We ran r2SCAN with a full core hole on an O atom (neighbours Ga at 2.01 Å (which has 5 O), In at 2.11 Å (5 O), In at 2.17 Å (6 O); 2.05 Å from the defect) at an O vacancy (charge +2; the missing O was bonded to 3 In and 1 Ga; nearest metals In at 2.0 Å, In at 2.2 Å, Ga at 2.8 Å, In at 2.8 Å and In at 3.5 Å) in amorphous InGaZnO4 (cooled at 270 K/ps) (1 eV broadening, energy scale calibrated to ZnO's measured peak) (remark: not checked against measurements; a learned potential made the glass; the structure isn't a minimum in HSE06; includes a lasting rearrangement of the glass) and found that its O K-edge XANES peak height (absolute cross section, peak 1 of 2) is 0.96 Mb and its oxygen K-edge photoabsorption cross section at peak 2 of 2 is 0.61 Mb. We ran HSE06 on r2SCAN geometries on bulk BP (F-43m) in which 1.56% of the boron sites are occupied by carbon (impurity density 6.7×10²⁰ cm⁻³) (periodically doped with neutral impurities, r2SCAN cell parameters from before doping, excluding SOC) (remark: not checked against measurements) and found that its spectral weight of the unfolded band at the Fermi surface is 63 %, its fraction of the band's weight on carbon at the Fermi surface is 6.8 % and its pre-doping band weight on the replaced atom at EF is 0.6 %.